[r²SCAN+D4] BaGaAlS₄ (P4/nbm): formation energy = -1.63 eV per atom